Within r²SCAN molecular dynamics, the recoil ejection of F from the surface of initially clean Cu(111) with 1.5 F atoms added per nm² (0.66 nm² slab at 0 K, outermost F launched along the outward normal, 3 bonds to substrate Cu) (remark: not checked against measurements; may be off, as the trajectory didn't conserve energy well; the fragment may still share charge with the slab where its flight was stopped) is found to have an estimated outward kinetic energy of the ejected F atom after a recoil of 4.365 eV of 0.12 eV.

Within r²SCAN molecular dynamics, the recoil ejection of F from the surface of rearranged form of amorphous SiO2 with F (outermost F atom with 1 F-Si bond to the surface, recoil along the outward surface normal, 1.45 nm² cell, 0 K) (remark: not checked against measurements; a learned potential made the glass) is found to have an estimated outward kinetic energy of the ejected F atom after a recoil of 8.741 eV of 0.21 eV and an estimated outward kinetic energy of the ejected F atom after a recoil of 10.21 eV of 2.07 eV.

The recoil ejection of F from the surface of bare TiN(100) + 8.4 F/nm² (outermost F atom with 1 F-Ti bond to the surface, recoil along the outward surface normal, 0.71 nm² cell, 0 K) was studied in r²SCAN molecular dynamics (remark: not checked against measurements), where its estimated outward kinetic energy of the ejected F atom after a recoil of 6.553 eV equals 0.29 eV and its estimated outward kinetic energy of the ejected F atom after a recoil of 8.389 eV equals 2.23 eV.

The recoil ejection of F from the surface of Si(100)-(2×1), with one H on each dimer atom, then modified (H replaced by F: 3.4 per nm²) (kick along the outward normal to the F atom, which has 1 F-Si bond to the surface and is outermost, 1.18 nm² cell at 0 K) was studied in r²SCAN molecular dynamics (remark: not checked against measurements), where its estimated outward kinetic energy of the ejected F atom after a recoil of 6.824 eV equals 0.16 eV and its estimated outward kinetic energy of the ejected F atom after a recoil of 8.421 eV equals 2.05 eV.